Computed values

| formula | system | theory | remark | ICOHP_avg,before of retained Al–Al back bonds for surface Al that ends up bonded to 1 added O [eV] | post-modification mean ICOHP of surviving Al-Al back bonds at surface Al bonded to 1 added O [eV] |
|---|---|---|---|---|---|
| O-adsorbed Al(111) (θ = 4.8 O/nm², initially adsorbate-free surface) | surface unit cell of 0.83 nm² | r2SCAN+rVV10 | from a provisional projection | -1.97 | -1.77 |